DFT results

Crystal & Symmetry & Theory & Remark & Result \\
\hline
Fe3Zn & Pm-3m & HISS & without LO-TO splitting & maximum zone-center phonon frequency (no LO-TO splitting) 259 1/cm \\
TiPt2In & P4/mmm & SOGGA & - & cell volume per atom 16 Å³ per atom \\
LaYMo2N6 & Amm2 & r2SCAN & doubtful & hole eff. mass (directional harmonic avg.) 1.284 m0 \\
K5AuCl4 & C2/m & GW (G0W0 from HSE06) & - & calculated lowest direct bandgap 6.119 eV \\